Simulation summary

When Na2ZnSiO4 (Pc) is calculated with r2SCAN+rVV10, the net moment is 0.00 μB per atom.

We ran the study of adsorption in HSE06 (starting from r2SCAN+rVV10's structures) on the (100) face of pyrite-type MgTe2 and found that its adsorption energy of CO by HSE06 is -0.31 eV.

We ran DD-RSH-CAM with spin-orbit coupling on Mg2HgSe3 (Cmc21) and found that its computed band gap is 2.88 eV.

When cubic perovskite SrTaO3 (Pm-3m) is calculated with r2SCAN+rVV10, the shear modulus is 89 GPa and the Young's modulus is 234 GPa.

We ran DFT (r2SCAN) on Bi4As2Se3 (P-3m1) and found that its shear modulus is 20 GPa and its Young's modulus is 50 GPa.

We ran DFT (r2SCAN) on K3Ta4O12 (Im-3m) and found that its energy of formation is -2.82 eV per atom.

When ScMg2Au3 (P-3m1) is calculated with DFT (r2SCAN), the mean energy of a set of vacancies is 0.98 eV.

We ran DFT (r2SCAN) on neutral V_O in Ba2CaUO6 (P21/c) and found that its change of the net moment by a vacancy is 2 μB.

We ran DFT (r2SCAN) on KP (P212121) and found that its density is 2.08 g/cm³, its energy above competing phases is -7 meV/atom and its cohesive energy is 2.67 eV/atom.

When the (11-21) face of YCo3Ni2 (P6/mmm) is calculated with DFT (r2SCAN), the surface energy is 2.02 J/m².

We ran HSE06, as a correction to r2SCAN+rVV10 on the (11-20) face of CdGa4Sb4S (R3m) and found that its ionisation energy by HSE06 is 4.76 eV and its electron affinity by HSE06 at the most stable face is 3.89 eV.

When Cu2Ag (I4/mmm) is calculated with DFT (r2SCAN), the energy of formation is 0.05 eV per atom.

We ran DFT (r2SCAN) on Tm5Rh4Si10 (P4/mbm) and found that its density is 7.80 g/cm³, its energy above competing phases is 33 meV/atom and its states at Fermi level is 0.37 per eV per atom.

We ran AMSET (on r2SCAN's bands) on In7SbSi8O28 (C2) (wavelength: 345, thickness: 1000, diameter: 30, bias: 2, gap: own, bands: semilocal) and found that its mobility of electrons in the photodiode is 21.8 cm²/(V s) and its mobility of holes in the photodiode is 0.4 cm²/(V s).

We ran BEEF-vdW, on RPBE's structures on the (100) face of CsCl-type NiSi and found that its adsorption energy of H by BEEF-vdW is 0.13 eV, its adsorption energy of S by BEEF-vdW is -0.62 eV and its adsorption energy of H less that of S by BEEF-vdW is 0.75 eV.

We ran DFT (r2SCAN) on neutral V_O in Ca3Sn2O7 (Cmc21) (under oxygen-rich conditions) and found that its defect formation energy is 4.77 eV.